Simulation summary

1. zirconium nitride (ZrN) [Fm-3m, #225], cleavage along the (210) plane, zirconium and nitrogen in the top layer of each fracture surface, split between planes spaced 1.03 Å apart: DFT-r2SCAN (remark: r2SCAN probably overstates the clean faces' magnetism) traction at a rigid opening displacement of 1.05 Å 26.3 GPa, traction at a rigid opening displacement of 1.4 Å 17.5 GPa, traction at a rigid opening displacement of 1.9 Å 8.40 GPa, traction at a rigid opening displacement of 2.6 Å 3.56 GPa, traction at a rigid opening displacement of 3.6 Å 1.51 GPa
2. Sc [P63/mmc], cleavage on the (11-20) plane, cut between atomic planes 1.67 Å apart: DFT-r2SCAN (remark: a lower, probably false magnetic state was set aside) traction at a rigid opening displacement of 1.05 Å 12.1 GPa, traction at a rigid opening displacement of 1.4 Å 11.0 GPa, traction at a rigid opening displacement of 1.9 Å 8.44 GPa, traction at a rigid opening displacement of 2.6 Å 4.85 GPa, traction at a rigid opening displacement of 3.6 Å 1.74 GPa
3. titanium nitride (TiN) [Fm-3m, #225], decohesion at a (100) layer of interstitial oxygen atoms, 1 O per 4 primitive 2D cells (2.79 nm⁻²), neutral cell, cleavage plane between layers 2.12 Å apart, both faces expose Ti and N: DFT-r2SCAN traction at a rigid opening displacement of 2.2 Å 2.97 GPa
4. Ir [Fm-3m, #225], (111) cleavage through a layer of substitutional Li on Ir sites, Li coverage 3.91 atoms nm⁻² or 1 per 4 primitive 1×1 cells, no net cell charge, cleavage through a 2.22 Å interlayer gap: DFT-r2SCAN traction at a rigid opening displacement of 0.25 Å 34.5 GPa, traction at a rigid opening displacement of 0.45 Å 40.7 GPa, traction at a rigid opening displacement of 0.65 Å 38.4 GPa, traction at a rigid opening displacement of 0.9 Å 31.2 GPa, traction at a rigid opening displacement of 1.4 Å 16.4 GPa, traction at a rigid opening displacement of 2.2 Å 4.90 GPa
5. TiAl [P4/mmm], cleavage on the (110) plane, L10 structure, cut between atomic planes 1.41 Å apart, with Al outermost on one side and Ti on the other: DFT-r2SCAN (remark: r2SCAN probably overstates the clean faces' magnetism) traction at a rigid opening displacement of 1.05 Å 21.8 GPa, traction at a rigid opening displacement of 1.4 Å 17.6 GPa, traction at a rigid opening displacement of 1.9 Å 11.9 GPa, traction at a rigid opening displacement of 2.6 Å 4.56 GPa, traction at a rigid opening displacement of 3.6 Å 1.23 GPa